Calculated properties

| crystal | symmetry | system | theory | result |
|---|---|---|---|---|
| HfSiO4 (010) surface | Cmmm | 6.6 Å film | HSE06@PBE | ionization potential 8.6 eV |
| SiC | Pmma | Si-site Al (next to 4 C), 1 in 16 | GFN1-xTB (tight binding) | density of states within about 0.4 eV of the Fermi level 0.083 states/eV per atom |